DFT results

With GGA-PBEsol, we obtain for an Y monomer on Cu(111) (remark: the same calculation in r2SCAN+rVV10 missed its lab check on metal adatoms) an adatom adsorption energy E_ads (gas-phase atom as zero, negative if bound) of -4.522 eV.

With GGA-PBEsol, we obtain for an O monomer on Re(0001) (remark: not checked against measurements) an adatom adsorption energy E_ads (gas-phase atom as zero, negative if bound) of -7.231 eV.

With r²SCAN+rVV10, we obtain for a single W adatom on Ru(0001) with Ga in a quarter of its top layer (remark: this method missed its lab check on metal adatoms; the slab's magnetism may be an artefact; the added element's arrangement is assumed) an adatom adsorption energy E_ads (gas-phase atom as zero, negative if bound) of -6.428 eV.

Calculations on Cl on 1L 1T-SnS₂ (one adsorbed atom) with HSE06+D3(BJ)//r²SCAN+rVV10 (remark: not checked against measurements) yield an adatom adsorption energy E_ads (gas-phase atom as zero, negative if bound) of -0.702 eV.

With r²SCAN+rVV10, we obtain for a Ge monomer on Pt(100) (remark: not checked against measurements) an adatom adsorption energy E_ads (gas-phase atom as zero, negative if bound) of -6.644 eV.

With r²SCAN+rVV10, we obtain for an isolated Sn adatom on single-layer MoSe₂ (remark: this method missed its lab check on metal adatoms) an adatom adsorption energy E_ads (gas-phase atom as zero, negative if bound) of -1.116 eV.

Calculations on Nb/AlN(101̄0) (single adatom, bare surface) with r²SCAN+rVV10 (remark: this method missed its lab check on metal adatoms; functionals disagree on its spin) yield an adatom adsorption energy E_ads (gas-phase atom as zero, negative if bound) of -3.731 eV.

With rev-vdW-DF2, we obtain for F/ZrN(100) (single adatom, bare surface) (remark: not checked against measurements; the program warned about an electronic state) an adatom adsorption energy E_ads (gas-phase atom as zero, negative if bound) of -6.127 eV.

With rev-vdW-DF2, we obtain for a single Ge_ad on clean NiSi(010) (standard Pnma setting, b shorter than a and c) (remark: not checked against measurements; probably depends on the cell's size; the thin slab distorts; the surface is metastable, as it has a lower form) an adatom adsorption energy E_ads (gas-phase atom as zero, negative if bound) of -4.566 eV.

With RPBE, we obtain for a single Mn adatom on V(110) (remark: the same calculation in r2SCAN+rVV10 missed its lab check on metal adatoms; functionals disagree on its spin; the slab's magnetism may be an artefact) an adatom adsorption energy E_ads (gas-phase atom as zero, negative if bound) of -2.983 eV.

With RPBE, we obtain for an isolated Co adatom on Al(111) with 25% Zr in the top layer (remark: the same calculation in r2SCAN+rVV10 missed its lab check on metal adatoms; the adatom is metastable, as it's lower once it enters or rearranges the surface; functionals disagree on its spin; the added element's arrangement is assumed) an adatom adsorption energy E_ads (gas-phase atom as zero, negative if bound) of -3.046 eV.

Calculations on a Rh adatom on N-covered Rh(111) (θ = 0.25 ML) with RPBE (remark: the same calculation in r2SCAN+rVV10 missed its lab check on metal adatoms; the added element's arrangement is assumed) yield an adatom adsorption energy E_ads (gas-phase atom as zero, negative if bound) of -4.792 eV.

With RPBE, we obtain for a Pb monomer on Pd(100) (remark: the same calculation in r2SCAN+rVV10 missed its lab check on metal adatoms; the slab's magnetism may be an artefact) an adatom adsorption energy E_ads (gas-phase atom as zero, negative if bound) of -4.179 eV.

Calculations on a single Na adatom on graphene with GGA-PBEsol (remark: the same calculation in r2SCAN+rVV10 missed its lab check on metal adatoms) yield an adatom adsorption energy E_ads (gas-phase atom as zero, negative if bound) of -0.749 eV.

With RPBE, we obtain for a single yttrium adatom on the clean tantalum-terminated (0001) surface of θ-TaN (remark: the same calculation in r2SCAN+rVV10 missed its lab check on metal adatoms) an adatom adsorption energy E_ads (gas-phase atom as zero, negative if bound) of -4.768 eV.

Calculations on Ta/Au(111) (single adatom, 1.5% biaxial compression) with RPBE (remark: the same calculation in r2SCAN+rVV10 missed its lab check on metal adatoms; a lower site may have been missed; the adatom is metastable, as it's lower once it enters or rearranges the surface) yield an adatom adsorption energy E_ads (gas-phase atom as zero, negative if bound) of -3.703 eV.

Calculations on a single W atom adsorbed on the Ag(111) surface at a biaxial tensile strain of 1.5% with GGA-PBEsol (remark: the same calculation in r2SCAN+rVV10 missed its lab check on metal adatoms) yield an adatom adsorption energy E_ads (gas-phase atom as zero, negative if bound) of -2.757 eV.

Calculations on an In monomer on Fe(100) with r²SCAN+rVV10 (remark: this method missed its lab check on metal adatoms) yield an adatom adsorption energy E_ads (gas-phase atom as zero, negative if bound) of -3.052 eV.

Calculations on an isolated Ga adatom on single-layer MoS₂ with r²SCAN+rVV10 (remark: this method missed its lab check on metal adatoms; may depend on the cell and k-mesh) yield an adatom adsorption energy E_ads (gas-phase atom as zero, negative if bound) of -1.368 eV.

With GGA-PBEsol, we obtain for an Al monomer on Nb(110) (remark: the same calculation in r2SCAN+rVV10 missed its lab check on metal adatoms) an adatom adsorption energy E_ads (gas-phase atom as zero, negative if bound) of -3.690 eV.

With GGA-PBEsol, we obtain for Ta/Mo(110) (single adatom, 3% biaxial compression) (remark: the same calculation in r2SCAN+rVV10 missed its lab check on metal adatoms) an adatom adsorption energy E_ads (gas-phase atom as zero, negative if bound) of -7.615 eV.

Calculations on a single Co adatom on monolayer WS₂ under 3% of biaxial tension with r²SCAN+rVV10 (remark: this method missed its lab check on metal adatoms) yield an adatom adsorption energy E_ads (gas-phase atom as zero, negative if bound) of -2.261 eV.

With RPBE, we obtain for a Ge monomer on Mg(0001) (remark: not checked against measurements) an adatom adsorption energy E_ads (gas-phase atom as zero, negative if bound) of -2.789 eV.

Calculations on a single C adatom on bare InAs(110) with GGA-PBEsol (remark: not checked against measurements; the adatom is metastable, as it's lower once it enters or rearranges the surface) yield an adatom adsorption energy E_ads (gas-phase atom as zero, negative if bound) of -4.239 eV.